DFT results

KTl2MoF6 (Fm-3m), (100) surface by r2SCAN+U -> surface energy 0.2 J/m2
NiTa2O6 (P42/mnm), (110) surface by r2SCAN+U -> surface energy 1.1 J/m2
AlY$_2$Ge$_3$ (103) surface (Pnma) by PBEsol -> surface energy 1.1 J/m2
Ti$_5$Te$_4$ (110) surface (I4/m) by r²SCAN -> surface energy 0.3 J/m2
Ca$_4$LiB$_3$N$_6$ (100) surface (Im-3m), same orientation, cut at a different position by r²SCAN (remark: may be polar) -> surface energy 1.7 J/m2
RuB4 (Pmmn), (110) surface by r²SCAN -> surface energy 1.9 J/m2
ZrNd$_2$CaN$_4$ (010) surface (Fmm2) by r²SCAN -> surface energy 1.0 J/m2
In$_5$Te (11-2) surface (Cm) by r2SCAN+rVV10 -> surface energy 0.5 J/m2